Computed values

wurtzite ZnO (0001) slab model (space group P63mc, 10 cation layers, no substrate), 2×2 supercell, 2 F⁻ adsorbed on the positive surface and as many H⁺ on the negative surface per 36 Å² cell
functional: LDA on r²SCAN+rVV10 geometries
remark: not checked against measurements; sensitive to the arrangement of H
E_vac(P+ face) − E_vac(P− face): 2.52 eV

freestanding (101)-oriented Hf₀.₅Zr₀.₅O₂ thin film 8 cation layers thick, cut from the ferroelectric orthorhombic Pca2_1 phase, polarization along the c axis, alternating Hf/Zr layers, coverage of 3 H₂O per 37 Å² on each surface
functional: r²SCAN+rVV10
remark: not checked against measurements; it may have no barrier to the lower form; sensitive to the arrangement of H; only metastable
E_vac(P+ face) − E_vac(P− face): -2.56 eV

a free-standing (101) film of 8 cation layers cut from polar orthorhombic (Pca21) ZrO2, polar axis c, 1×2 cell, with 1 × (O²⁻ added on the positive face and O²⁻ taken off on the negative face) per 74 Å² cell
functional: r²SCAN on r²SCAN+rVV10 geometries
remark: not checked against measurements
E_vac(P+ face) − E_vac(P− face): 0.23 eV

freestanding (111)-oriented HfO₂ thin film 5 cation layers thick, cut from the ferroelectric orthorhombic Pca2_1 phase, c is the polar axis, 3 O exchanged for 2 N, 1× per 45 Å² on each surface
functional: r²SCAN+rVV10
remark: not checked against measurements
E_vac(P+ face) − E_vac(P− face): -1.49 eV
ionization potential change ΔI compared with the bare slab (bulk valence band top to vacuum level, both faces averaged): -0.79 eV

wurtzite GaN (0001) slab model (space group P63mc, 6 cation layers, no substrate), 2×2 supercell, 2 F⁻ adsorbed on the positive surface and as many H⁺ on the negative surface per 35 Å² cell
functional: PBEsol on r²SCAN+rVV10 geometries
remark: not checked against measurements; unsure, as the film's gap is nearly or fully closed in r2SCAN+rVV10; sensitive to the arrangement of H
E_vac(P+ face) − E_vac(P− face): -0.59 eV